Calculated properties

Task: estimate the DFT-r2SCAN result for orthorhombic OsSbAs in Pmn2<sub>1</sub>.
Answer: m<sub>e</sub>* (DOS) 1.4 m₀, conduction band effective density of states N<sub>c</sub> at 300 K 4.1e+19 cm⁻³, splitting between the lowest and second-lowest conduction bands 0.45 eV, m<sub>h</sub>* 1.0 m₀, density of states effective mass of holes 4.3 m₀ and N<sub>V</sub> (300 K) 2.2e+20 cm⁻³

Task: estimate the DFT-r2SCAN result for KPbRhO4 in Imma.
Answer: m<sub>e</sub>* (DOS) 0.59 m₀, conduction band effective density of states N<sub>c</sub> at 300 K 1.1e+19 cm⁻³, splitting between the lowest and second-lowest conduction bands 0.67 eV, m<sub>h</sub>* 2.2 m₀, density of states effective mass of holes 9.4 m₀ and N<sub>V</sub> (300 K) 7.3e+20 cm⁻³

Task: estimate the DFT-r2SCAN result for cubic K<sub>2</sub>NpHfO<sub>6</sub> in Fm-3m.
Answer: m<sub>e</sub>* (DOS) 12 m₀, conduction band effective density of states N<sub>c</sub> at 300 K 1e+21 cm⁻³, gap to the next-higher conduction band in the same spin channel 0.00 eV, density of states effective mass of holes 40 m₀, N<sub>V</sub> (300 K) 6.4e+21 cm⁻³ and E(VB) − E(VB−1) in the spin channel of the valence-band maximum 0.46 eV

Q: What does DFT-r2SCAN give for LiPaSeS2 in P21/m?
A: The m<sub>e</sub>* (DOS) is 11 m₀, the conduction band effective density of states N<sub>c</sub> at 300 K is 9.1e+20 cm⁻³, the splitting between the lowest and second-lowest conduction bands is 0.00 eV, the m<sub>h</sub>* is 0.45 m₀, the density of states effective mass of holes is 0.58 m₀ and the N<sub>V</sub> (300 K) is 1.1e+19 cm⁻³.

Task: estimate the r2SCAN+U+rVV10 result for monoclinic MnFe<sub>2</sub>Br<sub>8</sub> in C2/m.
Answer: m<sub>e</sub>* (DOS) 9.3 m₀, conduction band effective density of states N<sub>c</sub> at 300 K 7.1e+20 cm⁻³, gap to the next-higher conduction band in the same spin channel 0.00 eV, m<sub>h</sub>* 46 m₀, density of states effective mass of holes 12 m₀ and N<sub>V</sub> (300 K) 1.1e+21 cm⁻³

Task: estimate the DFT-r2SCAN result for orthorhombic CsRb<sub>2</sub>PtO<sub>4</sub> in Immm.
Answer: m<sub>e</sub>* (DOS) 19 m₀, conduction band effective density of states N<sub>c</sub> at 300 K 2.2e+21 cm⁻³, gap to the next-higher conduction band in the same spin channel 0.00 eV, m<sub>h</sub>* 23 m₀, density of states effective mass of holes 16 m₀ and N<sub>V</sub> (300 K) 1.7e+21 cm⁻³

Task: estimate the r2SCAN+rVV10 result for tetragonal Rb<sub>2</sub>CdSiTe<sub>4</sub> in I-42m.
Answer: m<sub>e</sub>* (DOS) 0.38 m₀, conduction band effective density of states N<sub>c</sub> at 300 K 5.8e+18 cm⁻³, splitting between the lowest and second-lowest conduction bands 2.07 eV, m<sub>h</sub>* 0.92 m₀, density of states effective mass of holes 2.6 m₀ and N<sub>V</sub> (300 K) 1.1e+20 cm⁻³

Task: estimate the r2SCAN+rVV10 result for tetragonal CsCaI<sub>2</sub>Br in P4/mmm.
Answer: m<sub>e</sub>* (DOS) 0.75 m₀, conduction band effective density of states N<sub>c</sub> at 300 K 1.6e+19 cm⁻³, splitting between the lowest and second-lowest conduction bands 0.18 eV, m<sub>h</sub>* 1.2 m₀, density of states effective mass of holes 2.2 m₀ and N<sub>V</sub> (300 K) 8.1e+19 cm⁻³

Task: estimate the r2SCAN+U+rVV10 result for monoclinic K<sub>2</sub>V<sub>3</sub>Br<sub>8</sub> in C2/m.
Answer: m<sub>e</sub>* (DOS) 8.6 m₀, conduction band effective density of states N<sub>c</sub> at 300 K 6.4e+20 cm⁻³, gap to the next-higher conduction band in the same spin channel 0.01 eV, absolute energy difference between the majority- and minority-spin conduction band edges 0.00 eV, m<sub>h</sub>* 13 m₀ and density of states effective mass of holes 9.9 m₀

Task: estimate the r2SCAN+U+rVV10 result for triclinic TlCrH<sub>2</sub>Cl<sub>8</sub> in P-1.
Answer: m<sub>e</sub>* (DOS) 1.2 m₀, conduction band effective density of states N<sub>c</sub> at 300 K 3.1e+19 cm⁻³, gap to the next-higher conduction band in the same spin channel 0.39 eV, m<sub>h</sub>* 10 m₀, density of states effective mass of holes 8.1 m₀ and N<sub>V</sub> (300 K) 5.8e+20 cm⁻³

Task: estimate the DFT-r2SCAN result for orthorhombic CaIn<sub>2</sub>S<sub>4</sub> in Imma.
Answer: m<sub>e</sub>* (DOS) 0.16 m₀, conduction band effective density of states N<sub>c</sub> at 300 K 1.6e+18 cm⁻³, splitting between the lowest and second-lowest conduction bands 0.80 eV, m<sub>h</sub>* 0.88 m₀, density of states effective mass of holes 1.7 m₀ and N<sub>V</sub> (300 K) 5.5e+19 cm⁻³

Task: estimate the r2SCAN+rVV10 result for monoclinic CsLiTlCl<sub>3</sub> in P2<sub>1</sub>/m.
Answer: m<sub>e</sub>* (DOS) 1.1 m₀, conduction band effective density of states N<sub>c</sub> at 300 K 3.1e+19 cm⁻³, splitting between the lowest and second-lowest conduction bands 0.76 eV, m<sub>h</sub>* 6.8 m₀, density of states effective mass of holes 8.5 m₀ and N<sub>V</sub> (300 K) 6.2e+20 cm⁻³

Q: What does r2SCAN+rVV10 give for monoclinic KTlSiTe<sub>2</sub>S in C2/m?
A: The m<sub>e</sub>* (DOS) is 2.1 m₀, the conduction band effective density of states N<sub>c</sub> at 300 K is 7.6e+19 cm⁻³, the splitting between the lowest and second-lowest conduction bands is 0.30 eV, the m<sub>h</sub>* is 0.54 m₀, the density of states effective mass of holes is 3.4 m₀ and the N<sub>V</sub> (300 K) is 1.6e+20 cm⁻³.

Task: estimate the r2SCAN+rVV10 result for monoclinic C<sub>8</sub>H<sub>5</sub>ClN<sub>2</sub>O in P2<sub>1</sub>/c.
Answer: m<sub>e</sub>* (DOS) 3.7 m₀, conduction band effective density of states N<sub>c</sub> at 300 K 1.8e+20 cm⁻³, splitting between the lowest and second-lowest conduction bands 0.00 eV, m<sub>h</sub>* 5.8 m₀, density of states effective mass of holes 8.8 m₀ and N<sub>V</sub> (300 K) 6.5e+20 cm⁻³

Task: estimate the DFT-r2SCAN result for orthorhombic Cd<sub>7</sub>P<sub>10</sub> in Fdd2.
Answer: m<sub>e</sub>* (DOS) 0.69 m₀, conduction band effective density of states N<sub>c</sub> at 300 K 1.4e+19 cm⁻³, splitting between the lowest and second-lowest conduction bands 0.00 eV, m<sub>h</sub>* 0.71 m₀, density of states effective mass of holes 0.74 m₀ and N<sub>V</sub> (300 K) 1.6e+19 cm⁻³

Q: What does DFT-r2SCAN give for monoclinic BaTiO<sub>3</sub> in C2/c?
A: The m<sub>e</sub>* (DOS) is 14 m₀, the conduction band effective density of states N<sub>c</sub> at 300 K is 1.4e+21 cm⁻³, the splitting between the lowest and second-lowest conduction bands is 0.00 eV, the m<sub>h</sub>* is 11 m₀, the density of states effective mass of holes is 11 m₀ and the N<sub>V</sub> (300 K) is 9.1e+20 cm⁻³.

Q: What does r2SCAN+rVV10 give for C12H20N2O6 in P-1?
A: The m<sub>e</sub>* (DOS) is 3.5 m₀, the conduction band effective density of states N<sub>c</sub> at 300 K is 1.6e+20 cm⁻³, the splitting between the lowest and second-lowest conduction bands is 0.19 eV, the m<sub>h</sub>* is 5.5 m₀, the density of states effective mass of holes is 9.6 m₀ and the N<sub>V</sub> (300 K) is 7.5e+20 cm⁻³.

Task: estimate the r2SCAN+rVV10 result for RbZn2NpCl8 in R-3.
Answer: m<sub>e</sub>* (DOS) 21 m₀, conduction band effective density of states N<sub>c</sub> at 300 K 2.4e+21 cm⁻³, gap to the next-higher conduction band in the same spin channel 0.13 eV, absolute energy difference between the majority- and minority-spin conduction band edges 0.80 eV, density of states effective mass of holes 22 m₀ and N<sub>V</sub> (300 K) 2.6e+21 cm⁻³

Task: estimate the r2SCAN+rVV10 result for CsCuPuTe3 in Cmcm.
Answer: m<sub>e</sub>* (DOS) 10 m₀, conduction band effective density of states N<sub>c</sub> at 300 K 8e+20 cm⁻³, gap to the next-higher conduction band in the same spin channel 0.00 eV, m<sub>h</sub>* 1.9 m₀, density of states effective mass of holes 4.1 m₀ and N<sub>V</sub> (300 K) 2e+20 cm⁻³

Task: estimate the r2SCAN+rVV10 result for K2TbDySe4 in P2/m.
Answer: m<sub>e</sub>* (DOS) 1.3 m₀, conduction band effective density of states N<sub>c</sub> at 300 K 3.5e+19 cm⁻³, splitting between the lowest and second-lowest conduction bands 0.00 eV, m<sub>h</sub>* 0.69 m₀, density of states effective mass of holes 1.3 m₀ and N<sub>V</sub> (300 K) 3.8e+19 cm⁻³

Q: What does DFT-r2SCAN give for rhombohedral ZnTi(SO<sub>4</sub>)<sub>3</sub> in R3c?
A: The m<sub>e</sub>* (DOS) is 10 m₀, the conduction band effective density of states N<sub>c</sub> at 300 K is 8e+20 cm⁻³, the splitting between the lowest and second-lowest conduction bands is 0.00 eV, the m<sub>h</sub>* is 23 m₀, the density of states effective mass of holes is 28 m₀ and the N<sub>V</sub> (300 K) is 3.7e+21 cm⁻³.

Task: estimate the r2SCAN+U result for trigonal Sr<sub>3</sub>Mn<sub>2</sub>NbO<sub>9</sub> in P-3m1.
Answer: m<sub>e</sub>* (DOS) 2.6 m₀, conduction band effective density of states N<sub>c</sub> at 300 K 1.1e+20 cm⁻³, gap to the next-higher conduction band in the same spin channel 0.25 eV, m<sub>h</sub>* 0.46 m₀, density of states effective mass of holes 1.3 m₀ and N<sub>V</sub> (300 K) 3.9e+19 cm⁻³

Q: What does DFT-r2SCAN give for monoclinic LaSnF<sub>7</sub> in P2<sub>1</sub>?
A: The m<sub>e</sub>* (DOS) is 0.94 m₀, the conduction band effective density of states N<sub>c</sub> at 300 K is 2.3e+19 cm⁻³, the splitting between the lowest and second-lowest conduction bands is 0.39 eV, the m<sub>h</sub>* is 22 m₀, the density of states effective mass of holes is 18 m₀ and the N<sub>V</sub> (300 K) is 1.9e+21 cm⁻³.

Q: What does DFT-r2SCAN give for triclinic Tl<sub>2</sub>Te<sub>3</sub>O<sub>7</sub> in P-1?
A: The m<sub>e</sub>* (DOS) is 1.3 m₀, the conduction band effective density of states N<sub>c</sub> at 300 K is 3.6e+19 cm⁻³, the splitting between the lowest and second-lowest conduction bands is 0.21 eV, the m<sub>h</sub>* is 2.1 m₀, the density of states effective mass of holes is 3.6 m₀ and the N<sub>V</sub> (300 K) is 1.7e+20 cm⁻³.